DFT results

Formula & Space group & System & Method & Remark & Energy of formation [eV] \\
\hline
TaWS2Se2 & P-6m2, No. 187 & V_Ta×, 24-atom supercell, referenced to the pure elements & PBE+D3(BJ) & - & 5.7 \\
NiAl & R-3m, No. 166 & C_i×, in the nickel-rich limit, using a cell of 32 atoms & GGA-PBEsol & doubtful: it includes the strain energy of another functional's geometry & 1.4 \\
GdYSb2 & R-3m, No. 166 & Gd_Y×, 28-atom supercell, referenced to the pure elements & r2SCAN meta-GGA & doubtful: it includes the strain energy of another functional's geometry & 0.2 \\
W2MoSi6 & Fmmm, No. 69 & Si_W×, 27-atom supercell, referenced to the pure elements & PET-OMat-S (machine-learned potential) & - & 4.4 \\
cubic SrF2 & Fm-3m, No. 225 & V_F×, in the fluorine-rich limit, using a cell of 24 atoms & SevenNet-l3i5+D3(BJ) (machine-learned potential) & - & 6.6 \\
GeSi2O6 & C2, No. 5 & Li_i×, 36-atom supercell, referenced to the pure elements & GGA-PBEsol & - & -0.1 \\
MoSi4C5 & P3m1, No. 156 & V_C× (site 3 of 5), 40-atom supercell, referenced to the pure elements & GGA-PBEsol & - & 2.9 \\
Hf2ZrTiO8 & I-42m, No. 121 & Zr_Hf×, 24-atom supercell, referenced to the pure elements & PW91 & doubtful: it includes the strain energy of another functional's geometry & 0.0 \\
TaWMo2Se8 & Pmm2 & neutral Ta-on-Mo antisite (site 2 of 2), 24-atom cell, from the pure elements & GGA-PBE & doubtful: it includes the strain energy of another functional's geometry & -0.2 \\
BiIr2NbS8 & - & V_S× (site 5 of 8) in a sheet, 36-atom supercell, referenced to the pure elements & PET-OMat-S (machine-learned potential) & - & 0.1 \\
Nb3WSi8 & Immm, No. 71 & V_Si× (site 3 of 3), 36-atom supercell, referenced to the pure elements & SevenNet-0 (machine-learned potential) & - & 1.1 \\
TaWS4 & P-6m2, No. 187 & Ta_W×, 24-atom supercell, referenced to the pure elements & PET-MAD-S 1.6 (machine-learned potential) & doubtful: it includes the strain energy of another functional's geometry & -1.0 \\